Computed values

DFT (r2SCAN) run on Mg3Zn2Al (Fd-3m) finished: quadrupole coupling size (Zn) = 5.16 MHz, highest NQR line (Zn) = 1.55 MHz, field gradient Vzz (Al) = -1.23 ×10²¹ V/m², field gradient's asymmetry (Al) = 0.00, quadrupole coupling size (Al) = 4.34 MHz, highest NQR line (Al) = 1.30 MHz